With SCAN, we obtain for 2H-carborundum (+0.8% axial strain in the [11̄00] direction) an elastic strain energy of 1.026 meV atom⁻¹ and a σ_uniaxial (tensile > 0) of 4.052 GPa. With GFN1-xTB (tight binding), we obtain for c-boron monophosphide (+2% axial strain in the [110] direction) an elastic strain energy of 4.724 meV atom⁻¹ and a σ_uniaxial (tensile > 0) of 6.231 GPa.